{"compound": "MgCN2", "space_group": "R-3m, No. 166", "method": "derived from HSE06, and from the study of self-trapping (r2SCAN, with the carrier's self-interaction removed), with any spin-orbit correction", "theoretical bandgap with any SOC correction, minus the depth of the hole polaron level [eV]": 3.81}
{"compound": "SrMo2O11Se2", "space_group": "P-1, No. 2", "method": "derived from HSE06, and from the study of self-trapping (r2SCAN+rVV10, with the carrier's self-interaction removed), with any spin-orbit correction", "theoretical bandgap with any SOC correction, minus the depth of the hole polaron level [eV]": 2.37}
{"compound": "AsSeS5", "space_group": "P1, No. 1", "method": "derived from HSE06, and from the study of self-trapping (r2SCAN+rVV10, with the carrier's self-interaction removed), with any spin-orbit correction", "theoretical bandgap with any SOC correction, minus the depth of the hole polaron level [eV]": 2.55}
{"compound": "Al2Ge2O7", "space_group": "C2/c, No. 15", "method": "derived from HSE06, and from the study of self-trapping (r2SCAN, with the carrier's self-interaction removed), with any spin-orbit correction", "theoretical bandgap with any SOC correction, minus the depth of the hole polaron level [eV]": 2.62}
{"compound": "CdMg2SeS2", "space_group": "Cmc21, No. 36", "method": "derived from HSE06, and from the study of self-trapping (r2SCAN, with the carrier's self-interaction removed), with any spin-orbit correction", "theoretical bandgap with any SOC correction, minus the depth of the hole polaron level [eV]": 1.91}
{"compound": "weberite-type TaHo3O7", "method": "derived from HSE06, and from the study of self-trapping (r2SCAN, with the carrier's self-interaction removed), with any spin-orbit correction", "remark": "4f levels left out", "theoretical bandgap with any SOC correction, minus the depth of the hole polaron level [eV]": 3.08}
{"compound": "InVO4", "space_group": "Cmcm", "method": "derived from HSE06, and from the study of self-trapping (r2SCAN+rVV10, with the carrier's self-interaction removed), with any spin-orbit correction", "theoretical bandgap with any SOC correction, minus the depth of the hole polaron level [eV]": 3.53}
{"compound": "KPb2(CO3)2F", "space_group": "P63/mmc", "method": "derived from HSE06, and from the study of self-trapping (r2SCAN+rVV10, with the carrier's self-interaction removed), with any spin-orbit correction", "theoretical bandgap with any SOC correction, minus the depth of the hole polaron level [eV]": 2.04}
{"compound": "Hf7SiO16", "space_group": "P1, No. 1", "method": "derived from HSE06, and from the study of self-trapping (r2SCAN, with the carrier's self-interaction removed), with any spin-orbit correction", "theoretical bandgap with any SOC correction, minus the depth of the hole polaron level [eV]": 3.79}
{"compound": "Pb6SiO8", "space_group": "P63mc", "method": "derived from HSE06, and from the study of self-trapping (r2SCAN, with the carrier's self-interaction removed), with any spin-orbit correction", "theoretical bandgap with any SOC correction, minus the depth of the hole polaron level [eV]": 2.32}
{"compound": "Na6Pb3P4S16", "space_group": "R3m", "method": "derived from HSE06, and from the study of self-trapping (r2SCAN, with the carrier's self-interaction removed), with any spin-orbit correction", "theoretical bandgap with any SOC correction, minus the depth of the hole polaron level [eV]": 1.84}
{"compound": "TaBiCaO5", "space_group": "P1, No. 1", "method": "derived from HSE06, and from the study of self-trapping (r2SCAN, with the carrier's self-interaction removed), with any spin-orbit correction", "theoretical bandgap with any SOC correction, minus the depth of the hole polaron level [eV]": 2.51}
{"compound": "Mg3Se2S", "space_group": "Cc, No. 9", "method": "derived from HSE06, and from the study of self-trapping (r2SCAN, with the carrier's self-interaction removed), with any spin-orbit correction", "theoretical bandgap with any SOC correction, minus the depth of the hole polaron level [eV]": 3.08}
{"compound": "Ca2SrF6", "space_group": "I4/mmm, No. 139", "method": "derived from HSE06, and from the study of self-trapping (r2SCAN+rVV10, with the carrier's self-interaction removed), with any spin-orbit correction", "theoretical bandgap with any SOC correction, minus the depth of the hole polaron level [eV]": 4.73}
{"compound": "cubic SnBaO3", "space_group": "Pm-3m, No. 221", "method": "derived from HSE06, and from the study of self-trapping (r2SCAN, with the carrier's self-interaction removed), with any spin-orbit correction", "theoretical bandgap with any SOC correction, minus the depth of the hole polaron level [eV]": 1.65}
{"compound": "GaScZnO4", "space_group": "R3m, No. 160", "method": "derived from HSE06, and from the study of self-trapping (r2SCAN, with the carrier's self-interaction removed), with any spin-orbit correction", "theoretical bandgap with any SOC correction, minus the depth of the hole polaron level [eV]": 3.08}